DFT results

* the reaction Ru(CH2CHCHCH2)(PhEt)* → Ru(PhEt)* + CH2CHCHCH2* on Ru(10-15) precovered with 1.2 PhEt per nm², 1.69 nm² cell, PhEt: ethylbenzene: harmonic transition-state theory on optB88-vdW//rev-vdW-DF2 (remark: the same calculation in rev-vdW-DF2 missed its lab check on clean surfaces' barriers; the barrier may be too high, as the path starts above the reactants' lowest state; the saddle has no imaginary mode on a rigid slab; may be too fast, as any rise to the separated fragments isn't counted) log10 γ (reaction probability per gas-phase collision with the surface, no blocking by the layer, 300 °C) 0.0
* reaction Ir(C2H4)2(acac)* → Ir(C2H4)2* + acac* on Ir(111) precovered with 11.2 Al per nm², 1.61 nm² cell, acac: acetylacetonate: harmonic transition-state theory on r2SCAN+rVV10//rev-vdW-DF2 (remark: the same calculation in rev-vdW-DF2 missed its lab check on clean surfaces' barriers; the surface itself rearranges; the search may have missed a lower arrangement of the layer; DFT didn't follow the whole path; may be too fast, as any rise to the separated fragments isn't counted) log10 of the reactive sticking probability at 300 °C 0.0
* surface reaction HCHO(ads) → HCO(ads) + H(ads) on Cp-covered Mo(110) (2.3 Cp nm⁻²), 1.75 nm² cell: harmonic transition-state theory on RPBE//rev-vdW-DF2 (remark: any barrier to entering the layer is left out) log10 γ (reaction probability per gas-phase collision with the surface, no blocking by the layer, 300 °C) 0.0
* (CH3)2NNH2(a) → N(CH3)2(a) + NH2(a) on Rh(111) precovered with 3.0 × 10¹⁴ CH2CHCH2/cm², 1.01 nm² cell: harmonic transition-state theory on r2SCAN+rVV10//rev-vdW-DF2 (remark: the same calculation in rev-vdW-DF2 missed its lab check on clean surfaces' barriers; any barrier to entering the layer is left out; the slab's lower magnetic state isn't used; may be too fast, as any rise to the separated fragments isn't counted) log10 γ (reaction probability per gas-phase collision with the surface, no blocking by the layer, 300 °C) 0.0
* reaction Co(Me-amd)2* → Co(Me-amd)* + Me-amd* on Si-terminated CoSi2(111) precovered with 8.1 H per nm², 1.49 nm² cell, Me-amd: N,N'-dimethylacetamidinate: harmonic transition-state theory on RPBE//rev-vdW-DF2 (remark: the layer has a lower arrangement that the search missed; the saddle has no imaginary mode on a rigid slab; may be too fast, as any rise to the separated fragments isn't counted) log10 γ (reaction probability per gas-phase collision with the surface, no blocking by the layer, 300 °C) -1.5
* Ni(CH2CHCH2)2* → Ni(CH2CHCH2)(CH2CHCH)* + H* on Ni-precovered Al/Ni-terminated NiAl(110) (22.4 Ni/nm²), 0.94 nm² cell: harmonic transition-state theory on RPBE//rev-vdW-DF2 (remark: the surface itself rearranges; may be too fast, as any rise to the separated fragments isn't counted) log10 of the reactive sticking probability at 300 °C 0.0